Calculated properties

Ge(100)-(2×1) with 0.5 ML SH and 0.5 ML H (one of each on every dimer, SH all on one side of the row), band of the Mo-O stretch of O bonded to Mo (the higher in wavenumber of 2 such; one mode per cell) at the reacting site after the step S-H* + MoO2Cl2 → S-MoO2Cl* + HCl, cell covering 1.3 square nanometres by DFT-PBEsol (remark: the product may have lower forms) → harmonic wavenumber 991 cm-1
Lu2Au2In (space group P4/mbm) by TASK (remark: not checked against measurements; the lattice has imaginary phonons at 295 K in one or more functionals) → ballistic conductance per area (across the (001) plane) 0.657 ×10¹⁵ S/m², ballistic conductance per area (across the (100) plane) 0.335 ×10¹⁵ S/m², ballistic conductance per area (across the (110) plane) 0.319 ×10¹⁵ S/m², ballistic conductance per area (across the (101) plane) 0.639 ×10¹⁵ S/m², ballistic conductance per area (across the (111) plane) 0.619 ×10¹⁵ S/m², ballistic conductance per area (mean over all planes) 0.493 ×10¹⁵ S/m²
wurtzite gallium mononitride, pair made of substitutional Cd on the Ga site and substitutional Cd on the Ga site, charge +1, spin 3/2, about C1 symmetry, nucleus: N with 2 Ga at 1.90 to 1.91 Å and 2 Cd at 2.14 to 2.17 Å, with the most spin by DD-PBE0 on HSE06 geometries → isotropic ¹⁴N hyperfine coupling a 5.15 MHz, axial ¹⁴N hyperfine coupling b (A∥ = a + 2b) 7.27 MHz, quadrupole coupling eQVzz/h of ¹⁴N 3.01 MHz, net spin on the atom (in its Voronoi cell) 0.540 electrons
NbP (niobium monophosphide) (space group I41md), free-standing 0.67 nm thick (100) film, slab of 4 atomic layers, ordered F adlayer (2.6 atoms/nm²) on the top surface, 300 K, transport along [001] by PBEsol on rescaled r²SCAN geometries (remark: not checked against measurements) → ballistic conductance per width (Fermi level shifted by -0.2 eV) 1.18 G₀/nm, ballistic conductance per width (Fermi level shifted by -0.1 eV) 1.80 G₀/nm, ballistic conductance per width (Fermi level shifted by +0.1 eV) 2.13 G₀/nm, ballistic conductance per width (Fermi level shifted by +0.2 eV) 1.78 G₀/nm
diamond cubic Si (space group Fd-3m), In on Si's site next to interstitial Cr, charge +1, spin 2, about Cs symmetry, nucleus: Si with 4 Si at 2.33 to 2.36 Å, 4.89 Å from the atom with the most spin by hybrid DFT (HSE06) (remark: the isotropic part lacks core polarization) → isotropic ²⁹Si hyperfine coupling a -6.90 MHz, axial ²⁹Si hyperfine coupling b (A∥ = a + 2b) -0.67 MHz
zinc-blende ZnS(110), with one H2S for each top Zn, a third of them split into SH and H, band of the symmetric C-H stretch of CH3 bonded to Si (3 modes per cell) at the reacting site after the step S-H* + SiMe3(NMe2) → S-SiMe3* + HNMe2, 1.2 nm² cell by rev-vdW-DF2 (remark: the product may have lower forms) → mean length of the stretching bonds 1.103 Å
near-interfacial V_O defect containing 2 added H atoms, m-HfO2(001) on a-SiO2, 0.7 Å inside the m-HfO2 layer, measured from interface 1 by hybrid DFT (HSE06) (remark: one site in one model; the passivant doesn't stay bonded at the defect; a nearby site is lower; a lower state of another sort isn't counted; its depth differs with its charge; not checked against measurements) → binding energy (positive if bound) relative to 2 separate atoms of interstitial H 4.7 Å into the monoclinic HfO2 (Fermi level at the VBM of monoclinic HfO2) -0.22 eV
the reaction MoH2Cp2* → MoHCp2* + H* on Si-terminated tetragonal MoSi2(112) precovered with 6.1 Cl per nm², 1.65 nm² cell by RPBE//rev-vdW-DF2 (remark: the surface itself rearranges; includes a transfer of charge that depends on the cell, and is probably overstated; the layer rearranges into a higher form than its reference, and a lower one may exist; the search may have missed a lower arrangement of the layer; may include a further rebuilding of the surface; getting through the layer probably has a higher barrier) → activation barrier from the adsorbed reactant 2.26 eV